Calculated properties

According to r²SCAN+rVV10, a free-standing (011) film of 8 cation layers cut from monoclinic (P21/c) HfO2 (with 1 × (O replaced by 2 Cl) on each face per 37 Å² cell) (remark: not checked against measurements) has a surface energy (mean of both faces, relative to the crystal and free HCl and H2O at 0 K) of 0.71 J/m2, an energy relative to the bulk monoclinic (P21/c) phase and free HCl and H2O at 0 K of 206.6 meV per cation, an energy change from the bare film (per O replaced by 2 Cl, taking up HCl and giving off H2O, negative if favorable) of -2.962 eV, a magnitude of the difference between its faces' vacuum levels of 0.00 eV and a change in ionisation energy from the bare film (from the bulk band edge, mean of both faces) of 2.41 eV. According to r²SCAN on r²SCAN+rVV10 geometries, a freestanding Hf0.5Zr0.5O2 membrane with (-111) faces and 5 cation layers, derived from the monoclinic P21/c polymorph (alternating Hf/Zr planes, under +3% in-plane biaxial strain, no adsorbates) (remark: not checked against measurements) has a surface energy (mean of both faces, relative to the equally strained crystal) of 1.31 J/m2, an energy relative to the bulk monoclinic (P21/c) phase without strain of 443.1 meV per cation, an energy of the equally strained crystal that it was cut from relative to the bulk monoclinic (P21/c) phase without strain of 60.2 meV per cation and a magnitude of the difference between its faces' vacuum levels of 0.01 eV.